Simulation summary

Calculations on a bilayer of H-MoSTe (Te-Mo-S from the bottom) on H-MoSTe (S-Mo-Te from the bottom) sliding from AbA BcB to AbA CaC stacking (sites lettered from the bottom, anions in capitals) with rev-vdW-DF2 (remark: the same calculation in r2SCAN+rVV10 missed its lab check; sensitive to the choice of valence shells) yield a Frenkel–Kontorova width of a shear-type domain wall of 4.04 nm.
Calculations on sliding parallel MoSi<sub>2</sub>N<sub>4</sub> bilayer, from AbBcBbA BcCaCcB to AbBcBbA CaAbAaC stacking (at +2% biaxial strain, sites lettered from the bottom, anions in capitals) with rev-vdW-DF2 (remark: the same calculation in r2SCAN+rVV10 missed its lab check) yield a Frenkel–Kontorova width of a shear-type domain wall of 6.77 nm.
Calculations on a bilayer of GaSe-type Ga2SeTe (Te-Ga-Ga-Se from the bottom) on GaSe-type Ga2SeTe (Se-Ga-Ga-Te from the bottom) sliding from AbbA BccB to AbbA CaaC stacking (sites lettered from the bottom, anions in capitals) with rev-vdW-DF2 (remark: the same calculation in r2SCAN+rVV10 missed its lab check; sensitive to the choice of valence shells) yield a Frenkel–Kontorova width of a shear-type domain wall of 3.94 nm.
With r2SCAN+rVV10, we obtain for a MoSSe homobilayer with atomic sequence S-Mo-Se-Se-Mo-S from the bottom, on the sliding pathway from AbA BcB to AbA CaC (under a vertical pressure of 8 GPa, sites lettered from the bottom, anions in capitals) (remark: this method missed its lab check) a Frenkel–Kontorova width of a shear-type domain wall of 2.10 nm.